Ru(0001)-p(2×2)-O (θ = 1/4, hcp sites), surface Ru atom (bonded to 9 Ru, and to C of the adsorbate; 1.2 Å below the adsorbate-free surface's top heavy atom) beside intact adsorbed thiophene, at a coverage of 0.99/nm² by r2SCAN ΔSCF on r2SCAN+rVV10 geometries (remark: its lab check passed, but had no case like this; partly dissociated, with a bond stretched by over 18%; a bond of the surface opens) -> Ru 3d5/2 BE (vs. E_F, one-point calibration to experiment) 279.57 eV, Ru 3d5/2 binding energy shift relative to the substrate peak -0.42 eV, initial-state contribution to the Ru 3d5/2 core-level shift relative to the substrate peak -0.39 eV, final-state contribution to the Ru 3d5/2 core-level shift relative to the substrate peak -0.03 eV